Computed values

| compound | space group | system | theory | remark | E_int of the pair (< 0 for attraction) [eV] |
|---|---|---|---|---|---|
| As2Be3Cd12Se13 | P1, No. 1 | two solute atoms near each other | hybrid DFT (HSE06) | doubtful: it includes the strain energy of another functional's geometry | -1.266 |
| Ag15Pt19Zn2 | P1, No. 1 | two solute atoms near each other | BEEF-vdW | doubtful: it includes the strain energy of another functional's geometry | -0.185 |
| B25In2P27 | I-4m2, No. 119 | middle dopant pair | SevenNet-0 (machine-learned potential) | - | -0.166 |
| Ga10In3P15Zn2 | P1, No. 1 | two solute atoms near each other | DFT-PBEsol | doubtful | 0.069 |